Calculated properties

We ran r2SCAN on a neutral Y vacancy in Y2Ru2O7 in Fd-3m (Y-rich) and found that its unrelaxed defect formation energy is 11.72 eV and its variation of the total magnetic moment is 1 μ_B.
When the neutral point defect Va_Se in Nd₄PmTm₃Se₈ (neodymium promethium thulium selenide) in R-3m (Se-rich environment, lattice site 18h, frac. coords 0.16 0.84 0.09) is calculated with r²SCAN+rVV10, the unrelaxed defect formation energy is 4.48 eV.
We ran r2SCAN on the neutral point defect Va_O in aluminum tantalate in C2/m (4i site at (0.36, 0, 0.3), O-rich conditions) and found that its unrelaxed defect formation energy is 6.59 eV and its variation of the total magnetic moment is 0.0 μ_B.
When a neutral Co vacancy in CoPdP in P4/nmm (Co-rich) is calculated with r2SCAN, the unrelaxed defect formation energy is 1.26 eV and the variation of the total magnetic moment is 0.0 μ_B.
We ran r2SCAN on the neutral point defect Va_Co in intermetallic Co₂GaAl in P4/mmm (Co-rich growth conditions) and found that its unrelaxed defect formation energy is 0.91 eV and its variation of the total magnetic moment is 2 μ_B.
We ran r2SCAN on the neutral point defect Va_C in GaNb₄C₂P in P-6m2 (C-rich growth conditions) and found that its unrelaxed defect formation energy is 1.96 eV and its variation of the total magnetic moment is 0.0 μ_B.
When the neutral point defect Va_Bi in Ba₂Bi₂O₅ (barium bismuth oxide) in P2₁/c (Bi-rich growth conditions) is calculated with r2SCAN, the unrelaxed defect formation energy is 7.29 eV and the variation of the total magnetic moment is 1 μ_B.
When a neutral Zn vacancy in clinopyroxene ZnSiO3 in C2/c (site 4e at 0 0.77 0.25, Zn-rich) is calculated with r2SCAN, the unrelaxed defect formation energy is 7.28 eV and the variation of the total magnetic moment is 2 μ_B.
We ran r2SCAN on the neutral point defect Va_Pr in PrAg₂Ge₂ (praseodymium silver germanide) in I4/mmm (Pr-rich growth conditions) and found that its unrelaxed defect formation energy is 4.17 eV and its change in total magnetic moment excluding 4f moments is 0.0 μ_B.
When the neutral point defect Va_Pd in Heusler SnTiPd₂ in Fm-3m (Pd-rich growth conditions) is calculated with r2SCAN (remark: Another defect let the crystal relax to a form that is 5 meV per atom lower, so the crystal may be unstable, though in a metal so small a gain may come from the sampling of k-points), the unrelaxed defect formation energy is 1.20 eV and the variation of the total magnetic moment is 0.0 μ_B.
We ran r2SCAN on the neutral point defect Va_Nb in monoclinic aluminum niobate in C2/m (Nb-rich growth conditions) and found that its unrelaxed defect formation energy is 17.95 eV and its variation of the total magnetic moment is 1 μ_B.
When the neutral point defect Va_Cu in A-site-ordered perovskite Ru₄Cu₃LaO₁₂ (Cu-rich growth conditions) is calculated with r2SCAN, the unrelaxed defect formation energy is 1.72 eV and the variation of the total magnetic moment is 3 μ_B.